Calculated properties

| Formula | System | Functional | Remark | Oxygen 1s core-level binding energy minus its mean value in the film without defects [eV] |
|---|---|---|---|---|
| amorphous InGaZnO4 | O atom (of a hydroxyl; neighbours In at 2.13 Å (which has 5 O), In at 2.17 Å (6 O); H at 0.985 Å; 0.98 Å from the defect) at an O vacancy holding two H (charge 0; as one H on metal and a hydroxyl; the missing O was bonded to 3 In; nearest metals In at 2.0 Å, In at 2.1 Å, In at 2.3 Å, Zn at 3.0 Å and Zn at 3.2 Å) | r²SCAN ΔSCF | a learned potential made the glass; it may ionize in a larger cell; includes a lasting rearrangement of the glass | 1.10 |